Within DFT (r2SCAN), YNiCuSi2 (100) in I-4m2 (7.9-Å-thick slab) is found to have a surface energy γ of 1.9 J m⁻².
Within HSEsol, a neutral H interstitial defect in Zr6B2CS3 in P-1 (periodic cell with 36 atoms) is found to have a density of states within about 0.4 eV of the Fermi energy of 0.260 states/eV per atom.
HgZn4Se2Te3 (11-20) in R3m (6.3-Å-thick slab) was studied in hybrid DFT (HSE06), where its electron affinity equals 3.5 eV.
Within r2SCAN+D3(BJ)-ATM, Ga2AlAsSe3 (010) in Cm (3.9-Å-thick slab) is found to have an ionization potential (IP) of 6.2 eV.
Nb2RhAl3 (10-10) in P6_3/mmc (4.5-Å-thick slab) was studied in r2SCAN+SOC, where its calculated Eg equals 0.0 eV.
MgCdZnTe3 (010) in Imm2 (8.9-Å-thick slab) was studied in hybrid DFT (HSE06), where its surface energy γ equals 0.3 J m⁻².
An atomically thin sheet of BaBi2O4 in C2/m (N = 2 layers) was studied in rVV10, where its ionization potential (IP) equals 4.8 eV.
Within r2SCAN+rVV10, a neutral Ti-on-Mn antisite defect in Ti3MnRh2 in P4/mmm (24-atom supercell, referenced to the pure elements) is found to have an energy of formation of 1.1 eV.
Within DFT (LDA), a neutral vacant S site (site 2 of 3) in TaSnS3Se in P3m1 (periodic cell with 24 atoms) (remark: doubtful) is found to have a density of states within about 0.4 eV of the Fermi energy of 0.313 states/eV per atom.
Ni6CuGe in P-6m2 was studied in DFT (PBEsol), where its density of states within about 0.4 eV of the Fermi energy equals 1.269 states/eV per atom, its near-EF spin polarization equals -28.16 % and its maximum site-projected spin moment equals 0.293 Bohr magnetons.
Within PET-OMAD-S (machine-learned potential), LaIrAuAl5 in Imm2 is found to have a compression modulus of 97 GPa.
Co-site Rh in CoCuF6 in R-3 (1/4 substitution) was studied in DFT (r2SCAN) (remark: doubtful: the cells may differ in a second way, such as a distortion that only some of them made, so their differences needn't come from the stated change), where its density of states within about 0.4 eV of the Fermi energy equals 0.250 states/eV per atom and its near-EF spin polarization equals -83.39 %.